Computed values

1. Hg11Tl [P6/mmm, #191]: r2SCAN+rVV10 mass density 13.30 g/cm³, energy relative to the most stable decomposition products 15 meV per atom, cohesive energy of the solid 0.88 eV/atom, Fermi-level density of states 0.25 per eV per atom
2. alpha-Sn2P2O7: HSE total magnetic moment per atom 0.00 μB per atom
3. Cu2BeSiTe4 [I-42m, #121], neutral vacancy on the Cu sublattice (VCu): r2SCAN+rVV10 net magnetic moment of the vacancy supercell relative to the pristine supercell 0.00 μ_B
4. CuRhS4 [P2_1/c, #14]: r²SCAN V/N 15.9 A^3/atom
5. Mg4GeN4 [P-1, #2]: r²SCAN total magnetic moment per atom 0.00 μB per atom
6. YMn2Si2 [I4/mmm, #139]: r²SCAN lowest formation energy of an A_B + B_A antisite defect pair 2.42 eV
7. Ti5RuNb18O36 [P1, #1]: r2SCAN+U formation energy from the elements -2.72 eV/atom
8. YMoO3 [Pnma]: r2SCAN+U+rVV10 V/N 12.3 A^3/atom
9. tau-boride Ni21Sn2B6: r²SCAN max. atomic moment 0.65 μ_B, μ_0M_s 0.07 T, absolute spin polarisation at the Fermi level 15 %, lowest energy among non-FM spin configurations, referenced to FM 23 meV per magnetic atom
10. HfTaAlC [P-6m2, #187], (10-11) surface: r²SCAN surface energy γ 2.29 J m-2
11. CuSi [Immm, #71], neutral vacancy on the Cu sublattice (VCu): r²SCAN net magnetic moment of the vacancy supercell relative to the pristine supercell 0.00 μ_B
12. Ti6GaGe [P-6m2, #187], (0001) surface: the study of adsorption in HSE06+D4 (starting from r2SCAN's structures) (remark: on one of two sides that nearly tie) energy of adsorption of hydrogen from D4-corrected HSE06 -1.60 eV, energy of adsorption of sulfur from D4-corrected HSE06 -3.77 eV, difference in adsorption energies ΔE_ads(H) − ΔE_ads(S) from D4-corrected HSE06 2.17 eV
13. Sc8C3N [R-3m, #166], (0001) surface: r²SCAN surface energy γ 1.31 J m-2
14. Mg4Cd12Te15Se [R3m, #160], (10-11) surface: r²SCAN surface energy γ 0.30 J m-2
15. LaNiZn [P-62m]: r²SCAN V/N 19.7 A^3/atom
16. LaPd4As2 [P42/mnm], (201) surface: r²SCAN work function Φ 4.11 eV